Calculated properties

formula	space group	case	method	remark	site-projected net spin of p character (PAW sphere) [electrons]
AlN	-	(O_N–C_N) defect complex, charge +1, spin 1/2, about C1 symmetry, nucleus: N with 4 Al at 1.89 to 1.91 Å, 3.0 Å from the atom with the most spin	HSE06	-	0.047
monoclinic HfO2	P21/c	(W_Hf–Si_Hf) defect complex, charge -1, spin 1/2, about C1 symmetry, nucleus: O with 1 Si at 1.70 Å and 2 Hf at 2.13 Å, 5.72 Å from the atom with the most spin	HSE06	may be spin-contaminated	-0.034
monoclinic ZrO2	P21/c	Pt on Zr's site, charge +2, spin 1, about C1 symmetry, nucleus: O with 1 Pt at 1.96 Å and 2 Zr at 2.36 to 2.42 Å, with the most spin	HSE06	a lower, rearranged state exists	0.629
MgO	-	(v_Mg–Ga_Mg) defect complex, charge 0, spin 1/2, about Cs symmetry, nucleus: O with 6 Mg at 2.08 to 2.14 Å, 2.93 Å from the atom with the most spin	HSE06	HSE06, which gave the structure, may spread the hole too far	0.028
alpha-Al2O3	-	(Ga_Al–C_O) defect complex, charge +1, spin 1/2, about C1 symmetry, nucleus: O with 3 Al at 1.81 to 1.98 Å and 1 Ga at 2.08 Å, 2.56 Å from the atom with the most spin	HSE06	this charge is never the stable one	0.049